Simulation summary

When polar Pca2₁ Hf0.5Zr0.5O2 containing Tb on 12.5% of cation sites together with compensating O-site vacancies on 3.12% of O sites (unstressed, one Hf14Zr14Tb4O62 special quasi-random structure, single-domain, long axis labelled 1, positive 3 along the polarization relative to the fluorite parent phase) is calculated with r²SCAN+rVV10 (remark: not checked against measurements), the piezoelectric modulus e31 is -0.06 C/m2, the piezoelectric modulus e32 is -1.17 C/m2, the piezoelectric modulus e15 is 0.22 C/m2 and the piezoelectric modulus e24 is 0.74 C/m2.
When a Si dangling bond (backed by two O and one Si) with added H near the interface of SiO2 on Si(111) (1.4 Å deep in a-SiO2, measured from interface 1) is calculated with r²SCAN (remark: one site in one model; this method missed its lab check), the Si–H interatomic distance, q = 0 is 1.484 angstrom, the harmonic Si–H stretching wavenumber in charge state 0 is 2200 cm-1, the anharmonic silicon-hydrogen stretching wavenumber, charge 0 is 2131 cm-1, the harmonic Si-D stretch wavenumber at charge state 0 is 1583 cm-1 and the Si-D stretch frequency including anharmonicity, defect charge 0 is 1547 cm-1.
When one silver atom on an unsupported 1T-phase TiS2 monolayer with one sulfur vacancy on the upper side is calculated with rev-vdW-DF2 on r²SCAN+rVV10 geometries (remark: not checked against measurements; assumes that the spin changes freely), the penetration barrier from above, relative to the landing site is 2.29 eV and the bottom-to-top penetration barrier (Eb) from the as-landed adsorbed state is 1.81 eV.
When an O atom (bonded to 1 In, 1 Ga and 2 Zn; 2.55 Å from the defect) at an O vacancy (charge 0; the missing O was bonded to 1 In, 1 Ga and 2 Zn; nearest metals Zn at 1.6 Å, Zn at 1.7 Å, In at 2.1 Å, Ga at 2.9 Å and Ga at 3.7 Å) in amorphous In-Ga-Zn oxide (In:Ga:Zn = 1:1:2) is calculated with r²SCAN (remark: such values missed their lab check; a learned potential made the glass; includes a lasting rearrangement of the glass; the sign means little, as η is near 1), the oxygen-17 quadrupolar coupling C_Q is 2.23 MHz and the quadrupolar asymmetry is 0.97.
When the aqueous cleavage of the Si-N bond of Si(NH2)2F-NHSiH3 (a cluster model of silicon nitride) by acetic acid (3 further explicit waters, etchant at 1 mol/L, associative path) is calculated with ωB97M-V/SMD//B3LYP-D4 (remark: this method missed its lab check), the E_elec(RC) rel. to isolated reactants is -40.1 kJ/mol, the ΔE‡_el (separated reactants → TS1, Si-O bond formation) is -34.3 kJ/mol, the electronic energy of the first intermediate (adduct) relative to the separated reactants is -69.0 kJ/mol, the electronic energy of TS2 (H transfer) relative to the separated reactants is -66.0 kJ/mol, the INT2 (adduct) electronic energy relative to infinitely separated reactants is -101.8 kJ/mol and the electronic energy change from the separate reactants to transition state 3 (2 hydrogen transfers) is -82.4 kJ/mol.
When MoO2Cl2 adsorbed on bare iridium(111) (1.02 nm² surface unit cell, gas-phase pressure of 10 Pa) is calculated with transition-state theory on rev-vdW-DF2//r²SCAN+rVV10 (remark: this method missed its lab check on desorption; the adsorbed molecule has a nearly broken bond), the log10(θ) at adsorption-desorption equilibrium for the intact molecule, 250 °C, reactions ignored is 0.0.
We ran PBEsol on the band of the S-C stretch of CH2 bonded to C and S (mixed with the skeletal bend at Mo bonded to 10 Mo and S; one mode per cell) at the reacting site after the step EtSH → SEt* + H* (EtSH dissociates at a bond to H) on clean (110) surface of molybdenum (1.1 nm² per periodic cell) (remark: the product may have lower forms) and found that its ⟨d⟩ of the stretching bonds is 1.844 angstrom.
When t-phase Hf0.5Zr0.5O2 (space group P42/nmc) with 12.5 cation% Lu and 12.5 cation% Nb (fully relaxed Hf12Zr12Lu4Nb4O64 supercell, one special quasi-random structure) is calculated with r²SCAN+rVV10 (remark: this method missed its lab check), the orientationally averaged static dielectric constant, clamped cell is 37.9, the lowest principal low-frequency permittivity at constant strain, electronic plus ionic is 21.1, the intermediate principal static dielectric constant at constant strain is 43.6 and the largest principal static dielectric constant at fixed strain is 49.0.